{"formula": "Nb₂Ru", "sg": "P4/mmm, tetragonal", "xc": "r2SCAN", "density of states within about 0.2 eV of the Fermi level [states/eV per atom]": 0.810}
{"formula": "HgZn₃S₂Se₂", "sg": "Pmm2, orthorhombic", "xc": "r2SCAN", "lowest optical phonon at the zone centre (negative if imaginary) [cm⁻¹]": 25.54}
{"formula": "CaYS₂", "sg": "P4/mmm, tetragonal", "xc": "PET-MAD-S 1.6 (machine-learned potential)", "bulk modulus [GPa]": 75}
{"formula": "La3P2Se", "sg": "C2/m", "xc": "r2SCAN", "volume [Å³ per atom]": 28.1}